[r2SCAN meta-GGA] PdPt3Ge2Si2 in Pm, No. 6 (remark: doubtful: it includes the strain energy of another functional's geometry): alloy formation enthalpy from the Pmc21 parent compounds Pt2GeSi and Pd2GeSi = -5.205 meV per atom